First-principles data

LDA predicts that the (0 1 0) CuZnGaSe3 surface (Cm, monoclinic) (4.0 Å thick film) (remark: doubtful: it includes the strain energy of another functional's geometry) has a surface energy per unit area of 0.49 J/m^2. PET-OMat-S (machine-learned potential) gives the (0 1 0) Fe4ZnGa surface (C2/m, monoclinic) (6.0 Å thick film) a surface energy per unit area of 1.88 J/m^2. GGA-PBEsol predicts that the (1 1 0) RuPdGa2 surface (P4/mmm, tetragonal) (6.5 Å thick film) has a surface energy per unit area of 1.53 J/m^2. PET-OMAD-S (machine-learned potential) gives the (100) surface of Ru2GeSi (P21) (9.5 Å film) a surface energy per unit area of 2.05 J/m^2. PET-OMat-S (machine-learned potential) gives the (100) surface of Cs2NiCl5 (I4mm) (14.4 Å film) a surface energy per unit area of 0.10 J/m^2. SevenNet-l3i5 (machine-learned potential) gives the (1 1 0) Sc2NO surface (C2/c, monoclinic) (9.5 Å thick film) a surface energy per unit area of 1.17 J/m^2. BEEF-vdW predicts that the (11-20) SrCu surface (R-3m, rhombohedral) (4.3 Å thick film) (remark: doubtful: it includes the strain energy of another functional's geometry) has a surface energy per unit area of 0.58 J/m^2. r²SCAN gives the (10-10) surface of In3Ga4Ge2 (P-62m) (18.8 Å film) a surface energy per unit area of 0.46 J/m^2. r2SCAN+SOC predicts that the (010) surface of InGaN2 (Pmc21) (11.6 Å film) (remark: doubtful: it includes the strain energy of another functional's geometry) has a surface energy per unit area of 1.59 J/m^2. r²SCAN predicts that the (11-20) CsAcS2 surface (R3m, rhombohedral) (8.8 Å thick film) has a surface energy per unit area of 0.58 J/m^2. GGA-PBEsol predicts that the (1 0 0) Y3Pd surface (Pnma, orthorhombic) (7.0 Å thick film) has a surface energy per unit area of 1.31 J/m^2. r²SCAN predicts that the (1 0 0) strontium trisulfide surface (P-42_1m, tetragonal) (13.3 Å thick film) has a surface energy per unit area of 0.42 J/m^2. PET-OMat-S (machine-learned potential) gives the (110) surface of RuPtNi2Al2 (P4mm) (9.9 Å film) a surface energy per unit area of 1.81 J/m^2. r²SCAN gives the (101) surface of IrNi5Zn4 (P4/mmm) (7.8 Å film) a surface energy per unit area of 2.09 J/m^2. revTPSS predicts that the (110) surface of AgBO2 (I-42d) (11.5 Å film) (remark: doubtful: it includes the strain energy of another functional's geometry) has a surface energy per unit area of 0.39 J/m^2. r²SCAN gives the (10-10) strontium nitride hydride surface (R-3m, rhombohedral) (6.5 Å thick film) a surface energy per unit area of 1.12 J/m^2. HSE12 predicts that the (0001) surface of Pt3Al2 (P63/mmc) (19.4 Å film) (remark: doubtful: it includes the strain energy of another functional's geometry) has a surface energy per unit area of 1.18 J/m^2. GGA-PBEsol predicts that the (0 0 1) Hf4NbN5 surface (I4/m, tetragonal) (4.5 Å thick film) has a surface energy per unit area of 1.63 J/m^2. PET-OMat-S (machine-learned potential) predicts that the (0 0 1) CaNiGa4 surface (Pmma, orthorhombic) (20.5 Å thick film) has a surface energy per unit area of 0.59 J/m^2. GGA-PBEsol predicts that the (1 0 0) CaBi2F8 surface (I4/mmm, tetragonal) (8.4 Å thick film) has a surface energy per unit area of 0.36 J/m^2. LDA gives the (110) surface of SrMg2Y (P4/mmm) (5.6 Å film) (remark: doubtful: it includes the strain energy of another functional's geometry) a surface energy per unit area of 0.71 J/m^2. GGA-PBEsol gives the (0 1 0) SrAgVTe3 surface (P2_1/m, monoclinic) (6.3 Å thick film) a surface energy per unit area of 0.55 J/m^2. GGA-PBEsol gives the (1 0 1) Zr5Te4 surface (I4/m, tetragonal) (7.2 Å thick film) a surface energy per unit area of 1.34 J/m^2. PET-MAD-S 1.6+D3(BJ) (machine-learned potential) predicts that the (11-20) InAlSbAs surface (P3m1, trigonal) (8.6 Å thick film) has a surface energy per unit area of 0.65 J/m^2. GGA-PBEsol predicts that the (11-20) surface of KInSbH (R3m) (6.8 Å film) has a surface energy per unit area of 0.43 J/m^2. AM05 predicts that the (11-20) surface of NaLuSe2 (R-3m) (10.0 Å film) (remark: doubtful: it includes the strain energy of another functional's geometry) has a surface energy per unit area of 0.79 J/m^2. HSE06 gives the (100) surface of perovskite YGaO3 (Pnma) (5.5 Å film) a surface energy per unit area of 1.26 J/m^2. EAM (force field) gives the (11-20) surface of Fe2Co3Ni2 (R3m) (4.9 Å film) a surface energy per unit area of 2.06 J/m^2. PET-MAD-S 1.6 (machine-learned potential) gives the (1 1 0) lutetium polonide surface (Fm-3m, cubic) (10.9 Å thick film) a surface energy per unit area of 0.58 J/m^2. r2SCAN+D3(BJ) gives the (110) surface of Na3LiWO5 (P-1) (8.7 Å film) a surface energy per unit area of 0.73 J/m^2. r2SCAN+D3(BJ) predicts that the (1 0 0) ordered Ga0.5Al0.5As surface (Imm2, orthorhombic) (9.3 Å thick film) has a surface energy per unit area of 0.61 J/m^2. PET-MAD-S 1.6 (machine-learned potential) gives the (1 0 1) Ti3Zn2Ga surface (P4/mmm, tetragonal) (8.1 Å thick film) a surface energy per unit area of 2.10 J/m^2.